DFT results

MACE-MPA-0+D3(BJ) (machine-learned potential) predicts that a neutral germanium vacancy (V_Ge) in Ge₃Si₃N₈ in P6̄ (supercell size: 42 atoms, reference: pure elements) has an E_f of 9.3 eV.